r²SCAN+rVV10 run on trigonal NaHgScBr6 (sodium mercury scandium bromide) (space group No. 163) finished: electric field gradient V_zz at Hg = 1.62 ×10²¹ V/m², electric field gradient asymmetry η at the mercury nucleus = 0.00
r2SCAN run on orthorhombic Nb-Rh-Au compound Nb5Rh6Au (space group No. 71) finished: electric field gradient V_zz at Au = 4.51 ×10²¹ V/m², electric field gradient asymmetry η at the gold nucleus = 0.32, abs(C_Q) for Au = 59.6 MHz, highest Au NQR frequency = 30.3 MHz
r²SCAN+rVV10 run on orthorhombic RbLaHgTe3 (rubidium lanthanum mercury telluride) (space group No. 63) finished: electric field gradient V_zz at Hg = -14.2 ×10²¹ V/m², electric field gradient asymmetry η at the mercury nucleus = 0.43, abs(C_Q) for Hg = 133 MHz, highest Hg NQR frequency = 68.4 MHz
r2SCAN run on monoclinic Pd-Au-Bi compound Pd4AuBi (space group No. 12) finished: electric field gradient V_zz at Au = 17.9 ×10²¹ V/m², electric field gradient asymmetry η at the gold nucleus = 0.20, abs(C_Q) for Au = 237 MHz, highest Au NQR frequency = 120 MHz